First-principles data

We ran HSE06 hybrid DFT on a vacant O site near the interface of SiO$_2$ on both polar faces of GaN (Ga-face (0001) GaN/a-SiO$_2$ interface 1, site 0.7 Å into the SiO$_2$, bonded to 2 Ga + 1 Si) (remark: one site in one model; this method missed its lab check) and found that its isotropic hyperfine coupling constant A$_{iso}$ of the 69Ga nucleus with the most spin density, charge state -1 is 3067.7 MHz.